Computed values

We ran LAK on r²SCAN geometries on an O atom (neighbours Ga at 1.91 Å (which has 5 O), Zn at 1.91 Å (4 O), Ga at 1.92 Å (4 O); 3.11 Å from the defect) at an O vacancy (charge +1; the missing O was bonded to 1 In, 1 Ga and 2 Zn; nearest metals Zn at 1.6 Å, Ga at 1.9 Å, Zn at 2.3 Å, In at 3.0 Å and Ga at 3.2 Å) in InGaZnO<sub>4</sub> with an amorphous structure (remark: a learned potential made the glass; the structure isn't a minimum in HSE06; this form is never the stable one in HSE06) and found that its net s spin on the atom (in its PAW sphere) is 0.008 electrons and its net p spin on the atom (in its PAW sphere) is 0.091 electrons.